Q: What does r²SCAN give for LiY2CuSe4 (P21/c)?
A: The bulk modulus is 57 GPa.

Q: What does GGA-PBEsol give for Ti2Nb2N5 (Cmcm, #63)?
A: The volume is 10.5 Å³/atom.

Q: What does r²SCAN give for a neutral Co vacancy in Mn2Co2NiRhSn2 (P-4m2) (Co-rich)?
A: The defect formation energy is 0.41 eV.

Task: estimate the r²SCAN result for MoAs2Se (P-1, #2).
Answer: shear modulus 43 GPa and Young's modulus 105 GPa

Q: What does r2SCAN+rVV10 give for HgSnF6 (R-3, #148)?
A: The shear modulus is 12 GPa and the Young's modulus is 31 GPa.

Q: What does r²SCAN give for Ta2NbB6 (R-3m, #166)?
A: The volume is 9.6 Å³/atom.

Q: What does r2SCAN+rVV10 give for InGa3As4 (I-42m, #121)?
A: The density is 5.44 g/cm³, the energy above competing phases is 12 meV/atom and the cohesive energy is 3.41 eV/atom.

Q: What does the study of a defect (r2SCAN, against HSE06's band edges, with one trapped carrier's self-interaction removed) give for Li incorporated on the Zn sublattice (Li_Zn) in Rb12Zn17GeS24 (C2, #5)?
A: The dopant's formation energy in mid-gap is -0.24 eV.

Q: What does r²SCAN give for the (110) surface plane of B2 NiIn?
A: The adsorption energy of H by r2SCAN is -0.30 eV, the adsorption energy of S by r2SCAN is -1.39 eV and the adsorption energy of H less that of S by r2SCAN is 1.08 eV.

Task: estimate the r²SCAN result for TaNbPb (P4/nmm, #129).
Answer: net moment 0.00 μB/atom

Task: estimate the r²SCAN result for SrRuH8 (I41/acd, #142).
Answer: energy of formation -0.29 eV/atom

Task: estimate the evGW0 result for LaAgOSe (P4/nmm).
Answer: calculated band gap 2.50 eV

Q: What does HSE06+D3 give for Ga3As2P (Cmc21, #36)?
A: The volume is 21.2 Å³/atom.

Q: What does r²SCAN give for the (100) surface plane of Y8N7F (Fm-3m, #225)?
A: The surface energy is 1.15 J/m2.

Task: estimate the r²SCAN result for the (111) surface plane of BeRh2O4 (Fd-3m, #227) (remark: may be polar).
Answer: surface energy 1.65 J/m2

Task: estimate the r2SCAN+rVV10 result for Cs2AgVTeS3 (Cc, #9).
Answer: shear modulus 6 GPa and Young's modulus 16 GPa

Task: estimate the r2SCAN+U result for HfMo2O8 (P-31c).
Answer: net moment 0.00 μB/atom

Q: What does r²SCAN give for Ni3CuAl6 (P3m1, #156)?
A: The calculated band gap is 0.00 eV.

Task: estimate the GGA-PBEsol result for TaIr4Ga3 (I4/mmm, #139).
Answer: shear modulus 86 GPa and Young's modulus 232 GPa

Q: What does r²SCAN give for the (010) surface of ScHf3N (Pmn21)?
A: The work function is 3.43 eV.

Task: estimate the r²SCAN result for the (10-10) surface plane of Hf2Ru5Ga2 (P-3m1, #164).
Answer: surface energy 2.39 J/m2

Task: estimate the r²SCAN result for the (100) surface plane of Ni7Ge3 (C2/m, #12) (remark: on (100), O next to Ge and Ni, H to Ni).
Answer: energy of H2O's fragments side by side in r2SCAN -0.36 eV

Task: estimate the r2SCAN+rVV10 result for GeBr2 (Pnma).
Answer: density 3.92 g/cm³, energy above competing phases 8 meV/atom and cohesive energy 2.90 eV/atom

Task: estimate the r²SCAN result for Er6Ni5Si5I (P-6m2, #187).
Answer: energy of formation -0.91 eV/atom